LDA gives AsCrSe4 (C2/m) (spins parallel) a largest atomic spin magnetic moment of 2.116 Bohr magnetons. HSE06+D3 predicts that C4H12Br4FeP (F-43m) (+1% biaxial strain in the (001) plane) has a largest atomic spin magnetic moment of 3.950 Bohr magnetons, an E_strain of 0.044 meV atom⁻¹ and a mean biaxial stress (tension positive) of 0.134 GPa. PBEsol+SOC predicts that GdCuSTe (R-3m) has a largest atomic spin magnetic moment of 6.704 Bohr magnetons and a maximum absolute site-resolved orbital moment m_orb of 0.066 Bohr magnetons. r2SCAN+rVV10 predicts that Ta2Te8VW (P3m1) (+1.6% biaxial strain in the (0001) plane, other dimensions held) has a largest atomic spin magnetic moment of 1.346 Bohr magnetons and a mean biaxial stress (tension positive) of 2.124 GPa. PBEsol+SOC predicts that dimanganese diphosphate (Mn2P2O7) (P2_1/c) has a largest atomic spin magnetic moment of 4.518 Bohr magnetons and a maximum absolute site-resolved orbital moment m_orb of 0.000 Bohr magnetons. PBEsol gives CaF6Mn (Fm-3m) a largest atomic spin magnetic moment of 2.670 Bohr magnetons. PBEsol gives AlMn3Te6 (Pm) a largest atomic spin magnetic moment of 3.435 Bohr magnetons. r2SCAN+rVV10 predicts that Cs2MoOBr5 (I4mm) has a largest atomic spin magnetic moment of 0.897 Bohr magnetons. DD-r2SCANH gives Br6CdNi2 (P-31m) a largest atomic spin magnetic moment of 1.637 Bohr magnetons. LDA+U predicts that H4MnO2Cl2 (C2/m) (+3% uniaxial strain along [001]) (remark: not the ground state) has a largest atomic spin magnetic moment of 4.518 Bohr magnetons. r2SCAN-L predicts that C4H12Br2CuN20 (P4nc) has a largest atomic spin magnetic moment of 0.633 Bohr magnetons. rMS-RPBEl gives Mn2O6TiZn (R3) (-0.75% biaxial strain in the (0001) plane) a largest atomic spin magnetic moment of 4.382 Bohr magnetons. r²SCAN gives Pu2O2S (P-3m1) a largest atomic spin magnetic moment of 4.949 Bohr magnetons. rVV10 predicts that I3N3U2 (Pm) has a largest atomic spin magnetic moment of 0.141 Bohr magnetons. HSE06 predicts that Br6CsKU (F-43m) has a largest atomic spin magnetic moment of 1.947 Bohr magnetons. PBEsol gives CuMnNaSe2 (Cm) a largest atomic spin magnetic moment of 3.909 Bohr magnetons.